Calculated properties

When a neutral Pb vacancy defect (site 1 of 2) in PbSe₂Sn [P1̄] (24-atom cell, from the pure elements) is calculated with DFT-PBEsol, the E_f is 1.39 eV.
When a L12 Pd₃Ti(311) slab (3.5 Å film) is calculated with DFT-PBEsol, the DOS within ~0.2 eV of EF is 0.759 states/eV per atom.
We ran GW (G₀W₀@r2SCAN) on Se₃Y₂ [C2/m] and found that its calculated max. energy gap near EF is 2.264 eV and its calculated ε(lowest unoccupied) − ε(highest occupied) is 2.264 eV.
We ran DFT-PBEsol on a neutral Gd vacancy defect in Fe₂Gd [Fd3̄m] (24-atom cell) and found that its average outward relaxation of the first-neighbor shell around the defect is -0.041 Å and its maximum displacement of a host atom from its unrelaxed position is 0.496 Å.
When a neutral N interstitial in C₂N₂Nb₃Ti [I4/mmm] (32-atom cell) is calculated with DFT-HSE06, the DOS within ~0.4 eV of EF is 0.293 states/eV per atom.
When a Se dopant on an As site (site 2 of 3) in Al₂As₅Ga₄P [R3] (1 in 20) is calculated with DFT-r2SCAN, the unit cell dimension a is 6.900 Å, the c is 19.65 Å, the doped-site bond distance d_avg, averaged over the 4 nearest neighbours is 2.561 Å and the volume change per atom is 0.631 %.
We ran HISS on a BiO₃Sc(001) slab [P2₁/c] (7.5 Å film) and found that its calculated minimum direct band gap is 5.137 eV.
We ran rVV10 on a sheet of Bi2SSe2 [R3m] (2 layers) and found that its energy of cleavage is 0.42 J/m².
We ran r2SCAN+SOC on MoNb₃Ru [Cmcm] and found that its mean atomic volume is 16.6 Å^3/atom.
We ran PET-OMat-S (machine-learned potential) on a La dopant on an Y site in Ge₄NiPt₃Y₂ [C222] (1 in 6) and found that its substitution energy is -0.24 eV.
We ran optPBE-vdW on an In₂Rh₂Sn(101) slab [P4/mbm] (11.4 Å film) and found that its calculated band gap is 0.00 eV.
When the (110) surface of Co4Ni [I4/m] (3.9 Å film) is calculated with DFT-r2SCAN, the calculated band gap is 0.00 eV.